Computed values

Q: What does PBE+D3(BJ) give for a fluorine substitutional on oxygen in montroydite (HgO) (Pnma) (on 1 of 16 sublattice sites)?
A: The lattice constant a is 6.849 Å, the b-axis length is 5.430 Å, the lattice constant c is 3.594 Å, the ⟨d_NN⟩ (dopant site, 2-fold coordination) is 2.287 Å and the volumetric strain based on volume per atom is -1.329 %.